Simulation summary

| Compound | Symmetry | Method | Remark | net spin moment [Bohr magnetons per atom] |
|---|---|---|---|---|
| orthorhombic Y2HfO5 | Cmcm, #63 | DFT-r2SCAN | - | 0.00 |
| CuPt-type Ga2SbAs | - | DFT-r2SCAN | - | 0.00 |
| monoclinic lithium ditellurite | P21, #4 | DFT-r2SCAN | - | 0.00 |
| triclinic Na8Al6H2Si6O27 | P1, #1 | DFT-r2SCAN | - | 0.00 |
| Sr9Ta5TeO24 | P1 | DFT-HSE06 | - | 0.00 |
| orthorhombic dititanium trioxide | Cmcm, #63 | r2SCAN+U | - | 0.00 |
| rhombohedral NaBi2Te4 | R-3m, #166 | r2SCAN+rVV10 | - | 0.00 |
| triclinic LiZn6Mo16TcO56 | P1, #1 | DFT-r2SCAN | - | 0.00 |
| triclinic SrIn14TcO24 | P-1, #2 | DFT-r2SCAN | the magnetic order is undecided | 0.07 |
| monoclinic vanadium(II) phosphate | P21/c, #14 | DFT-r2SCAN | - | 0.00 |
| LaMgSiO4F | C2/c | r2SCAN+rVV10 | - | 0.00 |
| rhombohedral Mo3S4 | R-3, #148 | DFT-r2SCAN | - | 0.00 |
| spinel zinc orthosilicate | - | DFT-r2SCAN | - | 0.00 |
| BeSiAs2 | Pmc21 | r2SCAN+rVV10 | - | 0.00 |
| LuNiSi2 | Cmcm | DFT-r2SCAN | - | 0.00 |
| monoclinic InHf2ZrS6 | Cm, #8 | r2SCAN+rVV10 | - | 0.00 |
| monoclinic Li12HgCd5S12 | C2, #5 | r2SCAN+rVV10 | - | 0.00 |
| ReCl3 | P21/m | r2SCAN+rVV10 | - | 0.00 |
| cubic CaRuGe3 | Pm-3n, #223 | DFT-r2SCAN | - | 0.00 |
| cubic LiNiSb | F-43m, #216 | HSEsol | - | 0.00 |
| Zr8TiNbZn2Sb4 | P42/mcm | r2SCAN+rVV10 | - | 0.01 |
| rhombohedral Mg2Pt3O6(OH)4 | R-3, #148 | DFT-r2SCAN | - | 0.00 |
| orthorhombic K2Cd3Te4 | Pnma, #62 | r2SCAN+rVV10 | - | 0.00 |
| rhombohedral Ba7Bi7O18 | R-3, #148 | r2SCAN+U | - | 0.00 |